Calculated properties

According to r2SCAN, Y3Ge5 on Si(111) has an interfacial energy per unit area (γ_int) of -0.247 J m-2.
At the a dielectric-dependent hybrid+SOC level, the β-Al0.5In0.25Ga1.25O3/β-(AlxGa1−x)2O3 (x = 0.25) heterojunction on a (001) β-Al0.5Ga1.5O3 substrate (remark: this method failed a lab check: barrier for holes) shows a valence band offset Ev(β-Al0.5In0.25Ga1.25O3) − Ev(β-Al0.5Ga1.5O3) of 0.0671 eV.
According to r2SCAN+rVV10, Fm-3m Pt(111) on Pn-3m SiC2N4(111) has a minimum distance across the interface d_min of 2.10 angstrom.
At the a dielectric-dependent hybrid+SOC level, the AgNbO3/NaNbO3 heterojunction on a (001) BiGa0.5Sc0.5O3 substrate shows a valence band offset Ev(AgNbO3) − Ev(NaNbO3) of 0.723 eV, a calculated band gap Eg of AgNbO3 of 2.27 eV and a calculated band gap Eg of NaNbO3 of 3.29 eV.
At the r2SCAN+rVV10 with HSE06 band edges level, a film of CaF2(110) on AlGaN2(100) [wurtzite (11-20)] shows a valence band offset Ev(CaF2) − Ev(AlGaN2) of -4.33 eV and a conduction band offset Ec(CaF2) − Ec(AlGaN2) of 0.769 eV.
At the r2SCAN+rVV10 with HSE06 band edges level, ZrN(100) on top of Cu3PSe4(110) (remark: this method failed a lab check: a barrier's change between two metals on one substrate) shows an n-type barrier height of 0.307 eV and a p-type barrier height of 0.765 eV.
At the r2SCAN level, Y3Zr2N4 (P-3m1) shows a V/N of 15.2 Å³/atom.
According to r2SCAN+rVV10, a film of Pt3Si(110) on ZnSiO3(110) has a minimum distance across the interface d_min of 1.66 angstrom and a potential step due to the interface dipole of -0.673 eV.
According to r2SCAN+rVV10, a film of AgCoO2(0001) on SnNb2O6(100) has a work of separation per unit area of 1.11 J m-2, a minimum distance across the interface d_min of 2.20 angstrom and a potential step due to the interface dipole of 0.287 eV.
At the r2SCAN+rVV10 with HSE06 band edges level, a bilayer with MoS2 on top of SiH shows a conduction band offset Ec(MoS2) − Ec(SiH) of -1.53 eV.
According to an optimally tuned hybrid (PBE-based, with a spin-orbit correction), La2ZnO4 (Cmce, #64) has a calculated Eg^dir − Eg (optimally tuned hybrid) of 0.00 eV.
At the r2SCAN+rVV10 level, Fm-3m Au(100) on Pm-3m ScF3(100) (remark: this method failed a lab check: work of separation) shows a work of separation per unit area of 0.297 J m-2.
According to r2SCAN+rVV10, R-3m Ti5Al2C3(0001) on P2/c Lu2WO6(101) (remark: this method failed a lab check: work of separation) has a work of separation per unit area of 3.55 J m-2.
According to r2SCAN+rVV10 with HSE06 band edges, a bilayer with MgAl2S4 on top of ZrNI (remark: this method failed a lab check: barrier for holes) has a valence band offset Ev(ZrNI) − Ev(MgAl2S4) of 0.574 eV.
At the r2SCAN+rVV10 level, I4/mcm Hf2Ge(101) on 4H SiC(11-20) (remark: this method failed a lab check: work of separation) shows a work of separation per unit area of 3.17 J m-2.
According to r2SCAN, HfZr5C5 (Cm, #8) has a bulk modulus K of 195 GPa.